Calculated properties

Q: What does r2SCAN give for $\mathrm{Au_{Si}}$ in 4H-SiC (at a hexagonal (h) Si lattice site, total spin moment 1 μB in the -2 charge state and 0 μB in the -3 charge state)?
A: The generalized coordinate change ΔQ, charge states -2/-3 is 0.64 amu^½ Å and the max. atomic displacement, -2/-3 is 0.04 Å.

Q: What does DD-r²SCAN give for P on O's site in alpha-quartz SiO2 [P3221] (net spin 0 μB at charge +3 and 1 μB at charge +2) (remark: it has rearranged away from the named sites; one charge is never the lowest (negative U); an unsure charge correction)?
A: The generalized coordinate change ΔQ, charge states +3/+2 is 7.03 amu^½ Å and the max. atomic displacement, +3/+2 is 0.89 Å.

Q: What does HISS give for $\mathrm{Sc_{Ga}}$-$\mathrm{V_{Ga}}$ in GaN (spin magnetic moments of 1 and 0 μB in charge states -2 and -3, respectively)?
A: The generalized coordinate change ΔQ, charge states -2/-3 is 1.70 amu^½ Å and the max. atomic displacement, -2/-3 is 0.11 Å.

Q: What does HSE06 give for $\mathrm{Ga_{i}}$ in β-Ga$_2$O$_3$ (spin magnetic moments of 0 and 1 μB in charge states +3 and +2, respectively) (remark: one charge is never the lowest (negative U))?
A: The generalized coordinate change ΔQ, charge states +3/+2 is 3.01 amu^½ Å and the max. atomic displacement, +3/+2 is 0.20 Å.

Task: estimate the DD-r²SCAN result for Cu on Ge's site in diamond-cubic Ge [Fd-3m] (net spin 1 μB at charge -2 and 0 μB at charge -3).
Answer: generalized coordinate change ΔQ, charge states -2/-3 1.96 amu^½ Å and max. atomic displacement, -2/-3 0.07 Å

Task: estimate the DD-r²SCAN result for $\mathrm{Rh_{Si}}$ in beta-Si$_3$N$_4$ (spin magnetic moments of 2 and 3 μB in charge states -1 and -2, respectively).
Answer: generalized coordinate change ΔQ, charge states -1/-2 1.74 amu^½ Å and max. atomic displacement, -1/-2 0.16 Å

Q: What does HISS give for $\mathrm{F_{O}}$ in HfO$_2$ [Pca2$_1$] (O site with Hf coordination number 3 and average bond distance 2.10 Å, supercell moment 0 μB for charge +1, 1 μB for charge 0) (remark: one charge is never the lowest (negative U))?
A: The generalized coordinate change ΔQ, charge states +1/0 is 2.96 amu^½ Å and the max. atomic displacement, +1/0 is 0.23 Å.

Task: estimate the HSE06 result for $\mathrm{Ru_{Zr}}$ in monoclinic ZrO$_2$ (N↑ − N↓ equivalent to 1 μB at q = -3 and 0 μB at q = -4, higher-lying local minimum at q = -3) (remark: one charge is never the lowest (negative U)).
Answer: generalized coordinate change ΔQ, charge states -3/-4 7.95 amu^½ Å and max. atomic displacement, -3/-4 0.97 Å